Computed values

DD-r²SCAN run on 4H-SiC, Cl-for-C substitution adjacent to a Mg-for-Si substitution, global-minimum configuration found for each charge state (remark: not checked against measurements) finished: lowest principal value of the elastic dipole (positive if it expands the crystal) (charge 0) = 19.6 eV, middle principal value of the elastic dipole (positive if it expands the crystal) (charge 0) = 25.5 eV, highest principal value of the elastic dipole (positive if it expands the crystal) (charge 0) = 28.6 eV
DFT (r2SCAN) run on amorphous In-Ga oxide (In:Ga = 1:5), Ga atom (bonded to 4 O; to 5 O without the defect; 3.37 Å from the defect) at an O vacancy (charge +2; the missing O was bonded to 3 Ga; nearest metals Ga at 2.1 Å, Ga at 2.5 Å, Ga at 2.8 Å, Ga at 3.1 Å and Ga at 3.2 Å) (remark: such values missed their lab check; a learned potential made the glass; the sign means little, as η is near 1) finished: quadrupole coupling C_Q of ⁷¹Ga = -17.9 MHz, field-gradient asymmetry η = 0.90
DFT (r2SCAN) run on HfZrO4 [P-1], Li on Zr's site, an ordered alloy (remark: this charge state isn't settled) finished: distance from the Li atom to its nearest neighbour, O (charge +1) = 1.91 Å, displacement of the Li atom from the lattice site (charge +1) = 0.81 Å, distance from the Li atom to its nearest neighbour, O (charge -2) = 1.93 Å, displacement of the Li atom from the lattice site (charge -2) = 0.24 Å
DFT (PBEsol) run on a single Cr adatom on monolayer 1T-ZrS2 (remark: the same calculation in r2SCAN+rVV10 missed its lab check on metal adatoms; a closer site of lower spin may have been missed) finished: adsorption energy from the free atom (negative if bound) = -3.553 eV
binary-encounter-Bethe (BEB) theory on Hartree-Fock orbitals with an ωB97M-V threshold run on gaseous PCl2(OtBu), name: (tert-butoxy)dichlorophosphine (remark: this method missed its lab check) finished: peak total electron-impact ionization cross section = 20.2 Å²
hybrid DFT (HSE06) run on α-quartz SiO2, Mg-for-Si substitution adjacent to a N-for-O substitution, global-minimum configuration found for each charge state (remark: depends on the cell's size; its two charges lie on unlike sites or axes; not checked against measurements) finished: pressure coefficient of the transition level's height above the valence band (+1/0) = -7 meV/GPa, pressure coefficient of the transition level's depth below the conduction band (+1/0) = 112 meV/GPa
LAK on r²SCAN geometries run on amorphous In-Ga-Zn oxide (In:Ga:Zn = 2:1:3), O atom (bonded to 2 In, 1 Ga and 1 Zn at 1.87 to 2.36 Å), defect-free, quenched sample 4 (remark: such values missed their lab check; a learned potential made the glass) finished: quadrupole coupling C_Q of ¹⁷O = 2.96 MHz
LC-ωPBE-D3(BJ)/SMD//B3LYP-D4 run on aqueous cleavage of the Si-H bond of Si(OSiH3)3-H (a cluster model of silicon's native oxide) by water (helped by ethylenediamine), 3 additional explicit water molecules, 1 M etchant, associative mechanism (remark: this method missed its lab check) finished: Gibbs energy of the first transition state relative to the separated reactants (Si-O forms and H transfer, 25 °C) = 56.9 kJ/mol, Gibbs energy of the intermediate relative to the separated reactants (adduct, 25 °C) = 22.8 kJ/mol
RPBE on r²SCAN geometries run on HfC [Fm-3m], La migration by the vacancy mechanism, on Hf's site, paired with a vacancy of Hf (remark: not checked against measurements) finished: solute-vacancy binding energy (positive if they attract) = 2.21 eV
r²SCAN molecular dynamics run on Si(100)-(2×1):F with one F per dimer Si atom, one impact of a neutral 25 eV F atom, 0° incidence, line of flight 1.31 Å from Si located 2.5 Å under the top and 0.63 Å from Si located 3.9 Å under the top, surface temperature 0 K, depths relative to the host's highest atom, below positive (remark: one trajectory, not a mean) finished: distance from the projectile to its nearest atom (at 542.8 fs) = 1.70 Å
HISS run on nitrogen on the oxygen site near the interface of a-HfO2 on a-In2O3, in the amorphous In2O3, 2.3 Å away from interface 1 (remark: one site in one model; includes a wider rearrangement of the stack; an unsure charge correction; its depth differs with its charge; the same calculation in HSE06 missed its lab check) finished: transition level above valence band of amorphous In2O3 (+7/+5) = 1.73 eV
rev-vdW-DF2 run on elementary step SiH2Cl2* → SiHCl2* + H* on the F-precovered (5.1 per nm²) Si-terminated PtSi(011) surface, axes b < a < c, supercell area of 1.58 nm² (remark: not checked against measurements) finished: reaction energy (each species adsorbed separately) = -0.03 eV
ωB97X-D3(BJ) run on the transition state of the gas-phase protolysis SiH2(CH3)2 + H2 → SiH3CH3 + CH4, singlet path finished: Si-C distance (breaking bond) = 2.18 Å, Si-C Mayer bond order (breaking bond) = 0.56, H-H distance (breaking bond) = 1.14 Å, H-H Mayer bond order (breaking bond) = 0.34, Si-H distance (forming bond) = 1.74 Å, Si-H Mayer bond order (forming bond) = 0.45
r²SCAN molecular dynamics run on Ge(100)-(2×1):Cl with one Cl per dimer Ge atom, one impact of a neutral 25 eV Ar atom, incident along the surface normal, on a trajectory passing 0.90 Å from the Cl atom 2.0 Å above the top and 0.65 Å from the Ge atom at the top, substrate at 0 K, depth measured down from the topmost host atom, negative above it (remark: one trajectory, not a mean) finished: kinetic energy of the slab (at 37.5 fs) = 13.68 eV, kinetic energy of the slab (at 48.2 fs) = 14.55 eV, kinetic energy of the slab (at 70.5 fs) = 11.69 eV, kinetic energy of the slab (at 116.8 fs) = 12.39 eV, kinetic energy of the slab (at 137.2 fs) = 11.71 eV, kinetic energy of the slab (at 179.8 fs) = 7.63 eV
DFT (r2SCAN) run on O at the Σ5 (310)[001] symmetric tilt grain boundary in bcc W, interstitial, 3.15 solute atoms per nm² (remark: the solute changed the boundary's structure) finished: shortest O-W distance = 2.00 Å, Bader charge of the O solute = -1.29 e, expansion normal to the boundary, relative to the clean one = 0.17 Å
PBEsol on HSE06 geometries run on HfO2 [Pca21], Ti on Hf's site next to interstitial H, charge -3, spin 1, about C1 symmetry, nucleus: Hf with 7 O at 2.05 to 2.22 Å, 3.46 Å from the atom with the most spin (remark: the electron may be partly the host's own) finished: net spin on the atom (in its Voronoi cell) = 0.017 electrons
r²SCAN on r²SCAN+rVV10 geometries run on hydroxyl-covered hexagonal La2O3(0001) bearing 10.0 OH groups per square nanometer, C atom (in C6H17N2OZr; bonded to 3 H and N; one of 2 alike) of the adsorbed product of the step O-Zr(NEtMe)3* + H2O → O-Zr(NEtMe)2(OH)* + HNEtMe (earlier: Zr(NEtMe)4 binds at O-H and loses NEtMe as HNEtMe), adsorbed at an areal density of 0.83/nm² (remark: one of several forms of this termination; the surface is metastable, as it has a lower form; the product may have lower forms) finished: Bader charge of C (ground state) = 0.42 e, range of the initial-state C 1s shifts over the like atoms (highest less lowest) = 0.28 eV
r²SCAN+rVV10 run on Sc-doped polar orthorhombic Hf0.25Zr0.75O2 (Pca2₁) with Sc on 12.5% of cation sites and charge-compensating vacancies on 3.12% of O sites, zero stress, single Zr21Hf7Sc4O62 SQS, lowest-energy unconstrained switching path found, 32 f.u. reversed (remark: not checked against measurements; its saddle is one of uniform reversal) finished: switching barrier = 12.8 meV per formula unit
ωB97M-V//PBE0-D3(BJ) run on gas-phase reaction Sc(C5Me5)3 → Sc(C5Me5)2 + C5Me5 (remark: not checked against measurements) finished: Gibbs energy of reaction at 500 K and 1 bar = 17 kJ/mol, Gibbs energy of reaction at 700 K and 1 bar = -32 kJ/mol
LC-ωPBE-D3(BJ)/SMD//B3LYP-D4 run on the aqueous cleavage of the Si-N bond of SiF3-N(CH3)2 (a cluster model of SiCN) by water (helped by H3PO4), 3 further explicit waters, etchant at 1 mol/L, associative path (remark: this method missed its lab check; rough, as its top isn't a saddle; ωB97M-V's Si-N barriers are far below those from measured etch rates) finished: Gibbs energy barrier at 25 °C (largest rise from the reactants or any minimum reached first) = 66.3 kJ/mol, log10 of the Eyring rate per bond in s⁻¹ (25 °C, 1 mol/L of etchant) = 1.2
PBEsol on rescaled r²SCAN geometries run on Ir [Fm-3m], cleavage through a sheet of Pt on Ir sites in the (111) plane, 3.91 Pt per nm² or 1 per 4 primitive cells of the plane, neutral cell, cut between atomic planes 2.22 Å apart (remark: the same calculation in r2SCAN missed its lab check) finished: change in the relaxed work of separation per Pt atom (its segregation energy from the crystal to the new surface, negative if it embrittles) = -0.56 eV, relative change in the relaxed work of separation (from the pure crystal's) = -6.6 %
TASK on r²SCAN+rVV10 geometries run on HfS2 (P-3m1) with N on 2.08% of the S sites (6.2×10²⁰ cm⁻³), bulk layered crystal, periodic array of neutral dopants, at the undoped r2SCAN+rVV10 lattice, no spin-orbit coupling (remark: not checked against measurements) finished: Fermi level below the valence band edge = 0.105 eV, Fermi level below the conduction band edge = 2.137 eV
r²SCAN+rVV10 run on single adatom of Ru on the Pt(111) substrate capped with one pseudomorphic Cu layer (remark: this method missed its lab check on metal adatoms; the adatom is metastable, as it's lower once it enters or rearranges the surface; it's partly embedded in the top layer; the program warned about an electronic state; functionals disagree on its spin; the added element's arrangement is assumed) finished: adsorption energy from the free atom (negative if bound) = -3.998 eV
DFT (PBEsol) run on rock-salt MgO with 6 Be for Mg in 16 formula units, one quasi-random cell, stress-free, space group P1, pseudocubic axes a ≤ b ≤ c, single domain at 0 K and fixed strain (remark: the same calculation in r2SCAN+rVV10 missed its lab check; the rock-salt cell is probably only metastable; the rock-salt cell is far from its ideal form; r2SCAN+rVV10 misses the rise in permittivity seen in real (Be,Mg)O films) finished: static permittivity along b = 7.01, static permittivity along c = 16.5